Calculated properties

N on Si's site next to a vacancy of Si in diamond cubic Si (Fd-3m) (net spin 1 μB at charge 0 and 0 μB at charge -1) was studied in r2SCAN meta-GGA (remark: the spin is unsure; such values missed their lab check), where its emission width at 0 K (hole capture at charge -1) equals 0.08 eV.